Crystal & Symmetry & Case & Functional & Nearest-neighbor distance averaged over all atoms [Å] & Average distance from the In site to its 6 nearest neighbors [Å] \\
\hline
InAlN2 & Pmmn, orthorhombic & using the ScAlN2 cell parameters & DFT-PBEsol & 2.044 & 2.223 \\